First-principles data

1. tetragonal Pt<sub>5</sub>Si<sub>4</sub> [I4/m], (121) surface plane: r2SCAN work function 4.89 eV
2. CoIr2 [Immm], (015) surface: r2SCAN work function 5.12 eV